DFT results

Crystal; Symmetry; System; Theory; Remark; Result
beta-Si3N4; P63/m; vacancy of N next to interstitial H, charge -1, spin 1/2, on the N site with 3 Si at a mean 1.74 Å, about C1 symmetry, nucleus: Si with 4 N at 1.71 to 1.74 Å, 5.48 Å from the atom with the most spin; DD-PBE0 on HSE06 geometries; this charge is never the stable one; Voronoi spin population of the atom 0.011 electrons
4H-silicon carbide; -; zinc-on-silicon substitution, 4H polytype, charge -1, spin 1/2, on the hexagonal site of Si, about Cs symmetry, nucleus: Si with 4 C at 1.85 to 1.89 Å, 1.85 Å from the atom with the most spin; hybrid DFT (HSE06); -; "Voronoi spin population of the atom 0.003 electrons; s-orbital spin population in the atom's PAW sphere -0.003 electrons; local p-channel spin population (PAW-sphere projection) -0.007 electrons; d contribution to the site's PAW-sphere spin magnetisation 0.008 electrons"
diamond cubic Si; Fd-3m; Cu on Si's site, charge 0, spin 1/2, about Cs symmetry, nucleus: Si with 1 Cu at 2.28 Å and 3 Si at 2.32 to 2.37 Å, 3.8 Å from the atom with the most spin; PBEsol on HSE06 geometries; "not the lowest state that a search found; not HSE06's ground state; a mean over unlike nuclei or directions; may be spin-contaminated; sensitive to the k-mesh"; Voronoi spin population of the atom 0.030 electrons
zinc-blende SiGe; F-43m, no. 216; carbon interstitial defect, an ordered alloy, charge +1, spin 1/2, about C2v symmetry, nucleus: Ge with 1 C at 1.88 Å and 2 Si at 2.33 Å, 1.88 Å from the atom with the most spin; PBEsol on HSE06 geometries; sensitive to the k-mesh; Voronoi spin population of the atom 0.004 electrons
quartz (silica); P3_221, no. 154; magnesium-nitrogen pair (Mg_Si–N_O), charge -1, spin 1, about C1 symmetry, nucleus: Si with 3 O at 1.60 Å and 1 N at 1.76 Å, 1.76 Å from the atom with the most spin; DD-PBE0 on HSE06 geometries; -; Voronoi spin population of the atom 0.020 electrons
monoclinic hafnium oxide; P2_1/c, no. 14; nitrogen interstitial defect, charge 0, spin 1/2, about C1 symmetry, nucleus: Hf with 7 O at 2.09 to 2.29 Å and 1 N at 2.19 Å, 2.19 Å from the atom with the most spin; r2SCAN on HSE06 geometries; -; Voronoi spin population of the atom -0.004 electrons
diamond-cubic germanium; -; vacancy, at the measured lattice, charge -1, spin 1/2, about Cs symmetry, nucleus: Ge with 4 Ge at 2.45 to 2.49 Å, 2.49 Å from the atom with the most spin, mean of 2 alike; hybrid DFT (HSE06); "probably depends on the cell's size; sensitive to the k-mesh"; "Voronoi spin population of the atom 0.043 electrons; s-orbital spin population in the atom's PAW sphere 0.002 electrons; local p-channel spin population (PAW-sphere projection) 0.018 electrons; d contribution to the site's PAW-sphere spin magnetisation 0.003 electrons"
wurtzite GaN; P63mc; Fe on Ga's site next to a vacancy of N, charge +1, spin 5/2, about Cs symmetry, nucleus: Fe with 3 N at 1.93 to 1.94 Å, part of the defect and with the most spin; DD-PBE0 on HSE06 geometries; -; Voronoi spin population of the atom 4.003 electrons
rutile SnO2; P42/mnm; vacancy of O, charge +1, spin 1/2, about C2v symmetry, nucleus: Sn with 6 O at 2.05 to 2.08 Å, 3.78 Å from the atom with the most spin, mean of 2 alike; PBEsol on HSE06 geometries; -; Voronoi spin population of the atom 0.004 electrons
zinc-blende GaAs; F-43m; vacancy of As next to interstitial H, charge -1, spin 1/2, about C1 symmetry, nucleus: Ga with 4 As at 2.45 to 2.46 Å, 4.14 Å from the atom with the most spin; r2SCAN on HSE06 geometries; this charge is never the stable one; Voronoi spin population of the atom 0.028 electrons
wurtzite ZnO; P63mc; Pt on Zn's site, charge +2, spin 1, about C3v symmetry, nucleus: Pt with 5 O at 2.00 to 2.03 Å, part of the defect and with the most spin; r2SCAN on HSE06 geometries; the ground state is unsure; Voronoi spin population of the atom 1.005 electrons
anatase titanium dioxide; -; copper-on-titanium substitution, charge -2, spin 1/2, about C2v symmetry, nucleus: Ti with 6 O at 1.85 to 2.01 Å, 3.72 Å from the atom with the most spin, mean of 2 alike; hybrid DFT (HSE06); -; "Voronoi spin population of the atom 0.009 electrons; local p-channel spin population (PAW-sphere projection) 0.001 electrons; d contribution to the site's PAW-sphere spin magnetisation 0.009 electrons"